Crystal & Symmetry & Method & Remark & Maximum zone-center phonon frequency (no LO-TO splitting) [1/cm] \\
\hline
Al2SeSCl2 & #2 & rVV10 & without LO-TO splitting & 538 \\